Calculated properties

Formula  Space group  Theory  Result
rhombohedral Al4 As3 B1 Sb2  R3m  PET-OMat-S (machine-learned potential)  lowest optical phonon at the zone centre (negative if imaginary) 37.61 cm⁻¹
tetragonal Hf1 O6 Sn1 Sr2  P4/mmm  GGA-PBEsol  density 6.950 g/cm³; mean distance to the nearest neighbour 2.202 Å; lattice constant a 4.090 Å; lattice constant c 8.121 Å; mean distance from the Hf site to its 6 nearest neighbours 2.043 Å
WNbSi2  Pmc21  SevenNet-0 (machine-learned potential)  lowest optical phonon at the zone centre (negative if imaginary) 76.43 cm⁻¹
Sb  Pm-3m  r2SCAN+SOC  density of states within about 0.4 eV of the Fermi level 0.456 states/eV per atom